{"compound": "ScNiGa3 intermetallic", "space_group": "Pm-3m, cubic", "method": "r2SCAN meta-GGA", "cell volume per atom [Å³ per atom]": 18}
{"compound": "LiZnVO4 (lithium zinc vanadate)", "space_group": "Cmcm, orthorhombic", "method": "HSE06 hybrid DFT", "computed VBM–CBM gap [eV]": 4.6}
{"compound": "SrGaGe", "space_group": "P3m1", "method": "r2SCAN meta-GGA", "density ρ [g/cm³]": 5.10, "E_compound − E_competing phases [meV atom⁻¹]": 13, "cohesive energy (E_coh) [eV per atom]": 3.46, "density of states at the Fermi level [per eV per atom]": 0.38}
{"compound": "Ti2Pd3Pt3 intermetallic", "space_group": "P63/mmc, hexagonal", "method": "DFT (PBEsol)", "E_f [eV per atom]": -0.8}
{"compound": "Rb2PbO2", "space_group": "P-1", "method": "r2SCAN+rVV10", "electron density-of-states effective mass [m_e]": 0.88, "smallest principal value of the conduction-band effective mass tensor [m_e]": 0.48, "heaviest principal electron mass [m_e]": 1.38, "vertical energy gap from the conduction band edge to the next band up [eV]": 0.82, "hole density-of-states effective mass [m_e]": 3.54, "minimum eigenvalue of the hole effective-mass tensor [m_e]": 1.45}
{"compound": "Ba8(BrO3)Br15", "space_group": "Pm", "method": "r2SCAN+rVV10", "computed lowest direct bandgap [eV]": 3.94}
{"compound": "calcium platinum copper phosphide (Ca2PtCuP2)", "space_group": "P-6m2, hexagonal", "method": "r2SCAN+rVV10", "computed VBM–CBM gap [eV]": 0.0}
{"compound": "lithium niobium sulfide (Li3NbS4)", "space_group": "P-43m, cubic", "method": "r2SCAN+D3", "E_f [eV per atom]": -1.3}
{"compound": "Cd5Te4Cl2", "space_group": "R3m", "method": "r2SCAN+rVV10", "electron density-of-states effective mass [m_e]": 0.12, "smallest principal value of the conduction-band effective mass tensor [m_e]": 0.13, "heaviest principal electron mass [m_e]": 0.13, "vertical energy gap from the conduction band edge to the next band up [eV]": 1.06, "hole density-of-states effective mass [m_e]": 1.75, "minimum eigenvalue of the hole effective-mass tensor [m_e]": 0.57}
{"compound": "TlPb6S7", "space_group": "R-3", "method": "r2SCAN meta-GGA", "computed lowest direct bandgap [eV]": 0.57}
{"compound": "K2O2 (potassium peroxide)", "space_group": "C2/m, monoclinic", "method": "HSE06 hybrid DFT", "computed VBM–CBM gap [eV]": 4.1}
{"compound": "Hg2AgTe2I", "space_group": "Cm, monoclinic", "method": "r2SCAN meta-GGA", "computed lowest direct bandgap [eV]": 0.14}
{"compound": "MgAuSn intermetallic", "space_group": "Pnma, orthorhombic", "method": "DFT (PBE)", "E_f [eV per atom]": -0.3}
{"compound": "SrGeH", "space_group": "Cmcm, orthorhombic", "method": "linear response in PBEsol", "total EPC strength": 0.48}
{"compound": "SrPt3Al2 intermetallic", "space_group": "P6/mmm, hexagonal", "method": "linear response in PBEsol", "total EPC strength": 0.27}
{"compound": "ScIn2GaCl6", "space_group": "Fm-3m", "method": "r2SCAN+rVV10", "cell volume per atom [Å³ per atom]": 29}